Calculated properties

Compound  Space group  System  Method  Remark  Result
Pb6Sn2Te3S5  Cm, No. 8  -  DFT-r2SCAN  -  hole mass (harmonic mean over directions) 0.179 m_e
Mg2CdZnSe4  I-42m, No. 121  -  DFT-r2SCAN  -  hole mass (harmonic mean over directions) 0.408 m_e
RbBr2Cl  Cm, No. 8  -  mTASK  doubtful  hole mass (harmonic mean over directions) 2.510 m_e
Ca6SiGeN6  R3, No. 146  -  DFT-PBEsol  -  hole mass (harmonic mean over directions) 1.201 m_e; shear modulus (Hill average) 56.07 GPa; Young's modulus (Hill average) 137.8 GPa; highest zone-centre vibration of the computed cell 740.9 cm⁻¹; energy of mixing from Ca3GeN3 and Ca3SiN3 in the R-3 structure -5.844 meV/atom; Poisson's ratio (Hill average) 0.229
Y2TaBiO8  I-4m2, No. 119  -  DFT-PBEsol  doubtful  hole mass (harmonic mean over directions) 2.011 m_e
CsRbAg6S4  C2/m, No. 12  -  HISS+SOC  -  hole mass (harmonic mean over directions) 0.656 m_e
Ge2SSe  Pmc21, No. 26  isolated sheet, 2-layer slab  SCAN  -  hole mass (harmonic mean over directions) 0.450 m_e
CdZn4Se4Te  Imm2, No. 44  -  DFT-PBEsol  doubtful  hole mass (harmonic mean over directions) 0.531 m_e
Li2Ba2PSb  P-6m2  -  SCAN+rVV10  -  hole mass (harmonic mean over directions) 0.327 m_e
CrS2  R3m, No. 160  isolated sheet, 1 ML  rVV10  doubtful  hole mass (harmonic mean over directions) 0.941 m_e
K2Pb2AsSb  P3m1, No. 156  -  rSCAN  -  hole mass (harmonic mean over directions) 0.398 m_e
Cs2PbCd2Se4  C2/m  -  DFT-PBEsol  -  hole mass (harmonic mean over directions) 1.124 m_e
FrICl2  R-3m  -  LAK  -  hole mass (harmonic mean over directions) 1.698 m_e
In4AlGaP4Sb2  Cm  -  DFT-PBEsol  doubtful: it relaxed to a cell whose proportions differ from the given one's by over 8%  hole mass (harmonic mean over directions) 0.095 m_e; energy of mixing from In2AlP2Sb and In2GaP2Sb in the Imm2 structure 0.290 meV/atom
Al5InPAs5  R3, No. 146  -  DFT-PBEsol  -  hole mass (harmonic mean over directions) 0.267 m_e; energy of mixing from In6PAs5 and Al6PAs5 in the R3 structure 4.877 meV/atom
Y4N2STeSe  Cm, No. 8  -  DFT-PBEsol  -  hole mass (harmonic mean over directions) 0.396 m_e; median energy of the optical transitions 4.722 eV; energy of mixing from Y4N2STe2 and Y4N2SSe2 in the C2/m structure 6.599 meV/atom
Ir4Sb4TeS3  R3  -  DFT-HSE06  -  hole mass (harmonic mean over directions) 0.392 m_e; energy of mixing from IrSbTe and IrSbS in the P213 structure 55.67 meV/atom
GdSI  Pmmn, No. 59  isolated sheet, 2-layer slab  HSEsol  -  hole mass (harmonic mean over directions) 0.406 m_e; largest spin moment on one atom 7.017 μB
K4ZnSb2  R-3m, No. 166  -  HSE12  doubtful  hole mass (harmonic mean over directions) 1.510 m_e
In3VO4  Imm2, No. 44  -  SCAN  -  hole mass (harmonic mean over directions) 0.417 m_e
AcScTeO6  P312, No. 149  -  DFT (LDA)  -  hole mass (harmonic mean over directions) 1.527 m_e
Cs2KLi3Se3O12  Imm2, No. 44  -  DFT-HSE06  doubtful  hole mass (harmonic mean over directions) 2.529 m_e
InGaSe3  Cc, No. 9  -  DFT-PBEsol  -  hole mass (harmonic mean over directions) 0.248 m_e; shear modulus (Hill average) 16.05 GPa; Young's modulus (Hill average) 40.62 GPa; Poisson's ratio (Hill average) 0.266; longitudinal speed of sound in a polycrystal 3.082 km/s
Ga2GeSe  I-42d, No. 122  -  vdW-DF3-opt1  doubtful: the gap is so narrow that the bands may be inverted  hole mass (harmonic mean over directions) 0.048 m_e
InGaSTe  R3m  sheet, 3 layers  r²SCAN+D3(BJ)-ATM+SOC  -  hole mass (harmonic mean over directions) 0.189 m_e
KNaRu2O6  C2/c, No. 15  -  DFT-HSE06  not the ground state; doubtful  hole mass (harmonic mean over directions) 3.913 m_e
Li2CaMgBr6  R3  -  DFT-HSE06  -  hole mass (harmonic mean over directions) 0.964 m_e
SnZrBr6  C2/m, No. 12  isolated sheet, 2-layer slab  r²SCAN+D3(BJ)  doubtful  hole mass (harmonic mean over directions) 0.292 m_e
HfTeSCl2  Cm, No. 8  -  DFT (LDA)  doubtful  hole mass (harmonic mean over directions) 0.637 m_e
Hg4Mg8Te7SSe4  P3m1, No. 156  -  DFT-r2SCAN  -  hole mass (harmonic mean over directions) 0.238 m_e
CsY2TlSe4  P-6m2, No. 187  -  optPBE-vdW  -  hole mass (harmonic mean over directions) 0.669 m_e
Na2Te2AsPO10  P1, No. 1  -  DFT-PBEsol  doubtful  hole mass (harmonic mean over directions) 1.203 m_e